First-principles data

[transition-state theory on r2SCAN+rVV10] amorphous HfO2 with 6.7 OH per 100 Å² of surface, reaction O-H* + Ru(EtCp)(NC4H4) → O-Ru(NC4H4)* + EtCpH (Ru(EtCp)(NC4H4) = (ethylcyclopentadienyl)(pyrrolyl)ruthenium), surface cell area 1.19 nm², p = 10 Pa (remark: this method missed its lab check on sticking probabilities; one patch of a glass that a learned potential made; with estimated vibrations): log10 of the prefactor of the reaction from the adsorbed state in s⁻¹ at 250 °C = 12.4, log10 of the rate constant from the adsorbed state in s⁻¹ at 250 °C = -9.6
[PBE0-D3(BJ) on r2SCAN+rVV10 geometries] amorphous SiOCN with 11 at.% H (Si40O40N18C10H14 model), reaction Si-N + HF → Si-F + H-N of one molecule with one Si-N bond, one typical 1.72 Å Si–N bond, bonded neighbours: 2 O and 2 N for the target Si, 3 Si for the outgoing N, whose back-bonds lie at 122° and 127° to the bond (remark: the same calculation in r2SCAN+rVV10 missed its lab check on reaction energies; the glass is a bond-switching model; the attacked bond doesn't fully break): reaction energy ΔE referenced to the isolated molecule and the bare glass, negative if favorable = 0.57 eV
[r2SCAN+rVV10] α-cristobalite SiO2(101) with 4.9 Q3 silanols (single Si-OH) per nm², reaction O-HfCl3* + NH3 → O-HfCl2(NH2)* + HCl (co-reactant's ligand exchange; following O-H* + HfCl4 → O-HfCl3* + HCl; the grafted Hf is bonded to one O and one OH of the surface), A = 1.63 nm² per surface cell: change in the pre-reaction adsorption energy on including ZPE = 0.13 eV, ZPE correction to the reaction energy, separated reactants → separated products = -0.10 eV
[ωB97X-D3(BJ)] encounter complex of SiCl3(CH2CH2CH3) and Si(OOH)(OSiH3)3 on the gas-phase pathway to Si(OSiH3)3(OOSiCl2(CH2CH2CH3)) and HCl, singlet; second reactant: a molecular model of a hydroperoxide; surface modeled: silica: relative entropy at 298 K and 1 bar (vs. separated reactants) = -186.6 J/(mol K), Hirshfeld group charge Q of the atoms originating from the first reactant = 0.05 e